DFT results

amorphous InGaZnO4 of low density (5.24 g/cm³), O atom (bonded to 1 Ga and 2 Zn; to 1 In, 1 Ga and 2 Zn without the defect; 3.18 Å from the defect) at an O vacancy (charge +2; the missing O was bonded to 2 In and 2 Zn; nearest metals In at 2.4 Å, Zn at 2.4 Å, Zn at 2.5 Å, In at 2.7 Å and Ga at 3.4 Å) by LAK on r²SCAN geometries (remark: such values missed their lab check; a learned potential made the glass) → ¹⁷O quadrupole coupling C_Q (eQV_zz/h) 4.22 MHz